CoNi2CuN (space group P4/mmm)
functional: r2SCAN+SOC
m_orb(Co) for M ∥ a: 0.037 Bohr magnetons

orthorhombic CaFeInO₄ (space group Cmcm)
functional: r2SCAN+SOC
orbital moment of Fe with magnetisation in the [0 1 0.03] direction: 0.016 Bohr magnetons
m_orb(Fe) for M ∥ a: 0.014 Bohr magnetons

tetragonal MnAu₅Sb (space group P4/mmm)
functional: r2SCAN+SOC
m_orb(Mn) for M ∥ a: -0.007 Bohr magnetons
Mn orbital moment for magnetization along the c axis: -0.002 Bohr magnetons

tetragonal MnAg₂Au (space group I4/mmm)
functional: r2SCAN+SOC
m_orb(Mn) for M ∥ a: -0.002 Bohr magnetons
orbital moment of Mn with magnetisation in the [0 0.93 1] direction: -0.016 Bohr magnetons
orbital moment of Ag with magnetisation in the [0 0.93 1] direction: 0.004 Bohr magnetons
orbital moment of Au with magnetisation in the [0 0.93 1] direction: 0.027 Bohr magnetons

FeRhGe2 (space group Pmc21)
functional: r2SCAN+SOC
Fe orbital magnetic moment (spin quantization axis along b): 0.067 Bohr magnetons

orthorhombic Mn₂C (space group Pbcn)
functional: r2SCAN+SOC
m_orb(Mn) for M ∥ a: 0.012 Bohr magnetons
Mn orbital magnetic moment (spin quantization axis along b): 0.012 Bohr magnetons

tetragonal V₅MnRu₂ (space group I4/mmm)
functional: r2SCAN+SOC
Mn orbital moment for magnetization along the c axis: 0.011 Bohr magnetons
Ru orbital moment for magnetization along the c axis: 0.018 Bohr magnetons
m_orb(Mn) for M ∥ a: 0.012 Bohr magnetons
m_orb(Ru) for M ∥ a: 0.017 Bohr magnetons

cubic TiMnRuIr (space group F-43m)
functional: r2SCAN+SOC
Mn orbital magnetic moment (spin quantization axis along [1 −1 1]): 0.033 Bohr magnetons
Ir orbital magnetic moment (spin quantization axis along [1 −1 1]): 0.031 Bohr magnetons
Ti orbital magnetic moment (spin quantization axis along [110]): 0.011 Bohr magnetons
Mn orbital magnetic moment (spin quantization axis along [110]): 0.040 Bohr magnetons

Mn2CoGaC (space group P4/mmm)
functional: r2SCAN+SOC
Mn orbital moment for magnetization along the c axis: 0.012 Bohr magnetons
Ga orbital moment for magnetization along the c axis: -0.002 Bohr magnetons
m_orb(Mn) for M ∥ a: 0.014 Bohr magnetons
m_orb(Ga) for M ∥ a: -0.002 Bohr magnetons

Mn2FeAl3 (space group P4/mmm)
functional: r2SCAN+SOC
Mn orbital moment for magnetization along the c axis: 0.018 Bohr magnetons
Fe orbital moment for magnetization along the c axis: 0.056 Bohr magnetons
m_orb(Mn) for M ∥ a: 0.016 Bohr magnetons
m_orb(Fe) for M ∥ a: 0.061 Bohr magnetons

tetragonal CrZnAl₂ (space group I-4m2)
functional: r2SCAN+SOC
Cr orbital moment for magnetization along the c axis: -0.010 Bohr magnetons
m_orb(Cr) for M ∥ a: -0.009 Bohr magnetons

tetragonal Fe₂CuAl (space group I4/mmm)
functional: r2SCAN+SOC
Fe orbital moment for magnetization along the c axis: 0.047 Bohr magnetons
Al orbital moment for magnetization along the c axis: 0.000 Bohr magnetons
m_orb(Fe) for M ∥ a: 0.052 Bohr magnetons
m_orb(Al) for M ∥ a: -0.003 Bohr magnetons

tetragonal CaMnIrP₂ (space group I-4m2)
functional: r2SCAN+SOC
Mn orbital moment for magnetization along the c axis: 0.006 Bohr magnetons
Mn orbital magnetic moment (spin quantization axis along [1 −1 0]): 0.041 Bohr magnetons
Ir orbital magnetic moment (spin quantization axis along [1 −1 0]): -0.015 Bohr magnetons

Mn2PdPt3 (space group Pmc21)
functional: r2SCAN+SOC
Pd orbital moment for magnetization along the c axis: 0.004 Bohr magnetons

hexagonal Zr₆MnGa₂ (space group P-62m)
functional: r2SCAN+SOC
m_orb(Mn) for M ∥ a: -0.003 Bohr magnetons
Mn orbital moment for magnetization along the c axis: -0.006 Bohr magnetons

RaMn2Sb2 (space group I4/mmm)
functional: r2SCAN+SOC
Mn orbital moment for magnetization along the c axis: 0.031 Bohr magnetons
m_orb(Mn) for M ∥ a: 0.025 Bohr magnetons